Computed values

octafluorocyclobutane adsorbed on a free monolayer of MoS2, coverage 0.72 per nm², intact | ωB97M-V//r²SCAN+rVV10 (remark: not checked against measurements) | Ead (negative values indicate attraction to the surface) -0.38 eV
amorphous SiO2 with 4.1 OH per nm², band of the O-H stretch of OH bonded to Si (2 modes per cell) at the reacting site before the step O-H* + SiCl4 → O-SiCl3* + HCl, 1.5 nm² cell | rev-vdW-DF2 (remark: one small patch, and a learned potential made the glass) | mean bond distance of the stretching bonds 0.970 Å
tetragonal (P42/nmc) HfO2 with Mg on 3.12% of the cation sites and compensating vacancies on 1.56% of the O sites, clamped to the polar phase's (111) plane at +1% biaxial strain, in its own lowest orientation, one quasi-random Hf31MgO63 cell | HSE06 on r²SCAN+rVV10 geometries (remark: not checked against measurements; the tetragonal cell is distorted, and is tetragonal only on average) | theoretical band gap Eg (counting any defect levels) 6.0 eV
Si₂CN₄ (silicon carbodiimide nitride) (Aea2), As interstitial (Asᵢ), in the growth that favours it most, with chemical potentials relative to the elements of 0 eV for As | r²SCAN with HSE06 band edges (remark: a lower state may be missing; an unsure finite-size correction; not checked against measurements) | formation energy at the VBM for charge state +3 -0.44 eV | formation energy at the VBM for charge state +2 0.24 eV | formation energy at the VBM for charge state -3 16.10 eV
α-moly disilicide (I4/mmm), substitutional Sb on the Si site (SbSi) | DFT (PBEsol) (remark: not checked against measurements) | lowest principal elastic dipole moment (positive sign: defect expands the lattice) 11.4 eV | median of the three elastic dipole tensor eigenvalues (positive when the crystal tends to expand) 13.1 eV | highest principal component of the elastic dipole tensor, P_max (positive for expansion of the host) 13.1 eV
ferroelectric Pca2_1 HfO₂(001) film sandwiched between O-terminated IrO₂(100) electrodes under short-circuit conditions, 8 cation planes thick, rutile IrO2 strained to fit the film, abrupt single-domain model, polarization counted from cubic fluorite, planes counted from the interface that the polarization points away from | r²SCAN+rVV10 (remark: not checked against measurements; the electrode is strained by up to 5.1%; the film became distorted at an interface) | out-of-plane polar shift between the cation and anion sublattices at cation layer 2 0.12 Å | out-of-plane polar shift between the cation and anion sublattices at cation layer 3 0.19 Å | out-of-plane polar shift between the cation and anion sublattices at cation layer 4 0.20 Å | out-of-plane polar shift between the cation and anion sublattices at cation layer 5 0.20 Å | out-of-plane polar shift between the cation and anion sublattices at cation layer 6 0.19 Å | out-of-plane polar shift between the cation and anion sublattices at cation layer 7 0.18 Å
hcp elemental ruthenium, Ta on a lattice site (TaRu) | DFT (PBEsol) (remark: this method missed its lab check) | lowest principal elastic dipole moment (positive sign: defect expands the lattice) 7.9 eV | median of the three elastic dipole tensor eigenvalues (positive when the crystal tends to expand) 7.9 eV | highest principal component of the elastic dipole tensor, P_max (positive for expansion of the host) 10.3 eV
a free-standing (01-11) film of 6 cation layers cut from hexagonal (P-3m1) La2O3, indexed on a 3.9 × 3.9 × 6.1 Å cell, 2×1 cell, with 1 × (O replaced by 2 F) on each face per 55 Å² cell | one-shot HSE06 on r²SCAN+rVV10 orbitals and geometries (remark: not checked against measurements; the k-mesh can miss a band edge) | ionisation potential averaged over the two faces 6.60 eV | electron affinity averaged over both surfaces 1.11 eV | theoretical band gap Eg (counting any surface states) 5.5 eV
rutile tin(IV) oxide, Fe interstitial (Feᵢ), charge +3, 5 unpaired electrons, no free-carrier scattering, 1e20 defects/cm³ | PBEsol (partly with r²SCAN force constants) + T-matrix and Boltzmann transport (remark: the same calculation in r2SCAN missed its lab check on dopants that give free carriers; the defect's scattering is probably a little low; leaves out scattering by the defect's spin or reorientation; rough, as an atom is too loosely held to be harmonic) | average rate of phonon scattering by defects at 1.5 THz 7.5 ns⁻¹ | average rate of phonon scattering by defects at 2 THz 81 ns⁻¹ | average rate of phonon scattering by defects at 3 THz 120 ns⁻¹ | average rate of phonon scattering by defects at 4 THz 130 ns⁻¹ | average rate of phonon scattering by defects at 6 THz 150 ns⁻¹ | average rate of phonon scattering by defects at 8 THz 200 ns⁻¹
an O vacancy in a stack of orthorhombic Hf0.5Zr0.5O2 between W(001) electrodes, 4.1 Å from the electrode's outer plane at interface 1, in the orthorhombic Hf0.5Zr0.5O2, at a site bonded to 1 Hf + 2 Zr, 7.5×10¹³ per cm² | LAK (remark: one site in one model) | electron transfer to the electrode from the defect (QTAIM/Bader), number of electrons -0.01
HfZrO₄ (hafnium zirconate) (Cmmm), H interstitial (Hᵢ) | hybrid DFT (HSE06) (remark: a lower state may be missing; the carriers may be the host's own; a charge may not be stable; a further charge may be stable) | lowest charge state that is stable -1 e
gaseous Al(nPr)Cl, name: chloro(propyl)aluminium | ωB97M-V//ωB97X-D3(BJ) | adiabatic ionization energy (AIE) 6.43 eV